crystal & system & theory & remark & lg of the substrate-to-substrate uptake rate ratio, Ru(0001) divided by SiOCH, T = 150 °C \\
\hline
bare Ru(0001) vs. methylated amorphous SiO$_2$ standing in for SiOCH, σ(Si-CH$_3$) = 2.8 nm⁻², σ(OH) = 1.4 nm⁻² & initial uptake of tricarbonyl(trimethylenemethane)ruthenium after the inhibitor aniline (100 Pa; a full layer wherever it stays), precursor partial pressure 10 Pa & transition-state theory on optB88-vdW//r2SCAN+rVV10 (no better than guessing on published processes) & r2SCAN+rVV10 missed its lab check on sticking probabilities; first steps on ideal surfaces, not a film's selectivity; one patch of a glass that a learned potential made; the slab may have a lower form; this approach missed its lab check on selectivity; uptake on Ru(0001) may be too high; uptake on SiOCH is rough & 8.2 \\